Calculated properties

DFT (PBE) run on K2WCl6 (potassium hexachlorotungstate(IV)) (Fm-3m) finished: N(E) within ~0.2 eV of E_F = 1.239 states/eV per atom
rev-vdW-DF2 run on WNbSe2Te2 (P-6m2) finished: D_calc = 8.135 g/cm3, mean nearest-neighbor separation = 2.674 Å, a-axis length = 3.494 Å, lattice constant c = 13.32 Å, mean distance between the niobium site and the 6 closest atoms = 2.616 Å
DFT (LDA) run on GeSi7 (Pmm2), +1.5% shear strain between [100] and [010] finished: hole effective mass (harmonic mean over directions) = 0.213 mₑ, energy relative to the unstrained structure = 0.695 meV/atom, shear stress = 0.750 GPa
DFT (r2SCAN) run on Mg4TeSe3 (P-43m) finished: formation energy per atom = -1.35 eV atom⁻¹
r²SCAN+rVV10 run on Ga6Se5S (Cm) finished: theoretical direct band gap = 1.307 eV
PET-OMAD-S (machine-learned potential) run on InSe (indium monoselenide), nanosheet, -1.2% in-plane uniaxial strain perpendicular to the shortest lattice vector finished: energy relative to the unstrained structure = 0.685 meV/atom, uniaxial stress (tension positive) = -0.540 N/m
DFT (PBEsol) run on GeSi3O8 (Pmmm), under biaxial strain of +0.8% in the (001) plane finished: hole effective mass (harmonic mean over directions) = 1.248 mₑ, energy relative to the unstrained structure = 2.331 meV/atom, average of the two in-plane principal stresses (tension taken as positive) = 6.139 GPa
SevenNet-l3i5 (machine-learned potential) run on Mn2VTiB2 (Fmm2) (remark: without LO-TO splitting) finished: highest-frequency Γ mode without LO–TO splitting = 742 cm^-1
DFT (PBEsol) run on AgRhBaAs2 (I-4m2), under biaxial strain of +3% in the (001) plane finished: N(E) within ~0.2 eV of E_F = 0.556 states/eV per atom, energy relative to the unstrained structure = 9.245 meV/atom, average of the two in-plane principal stresses (tension taken as positive) = 2.472 GPa
SevenNet-l3i5 (machine-learned potential) run on SnPdCu2 (Fm-3m) (remark: without LO-TO splitting) finished: highest-frequency Γ mode without LO–TO splitting = 161 cm^-1
PBE+U run on MnTiCa2O6 (Fm-3m), at the lattice parameters of Sr2TiMnO6 finished: total magnetic moment per atom = 0.30 μB per atom
MS2 run on titanium dioxide(B) (remark: doubtful: it includes the strain energy of another functional's geometry) finished: formation energy per atom = -3.13 eV atom⁻¹; vs expt.: TiO2 (phase not stated): formation enthalpy = -224.6 kcal/mol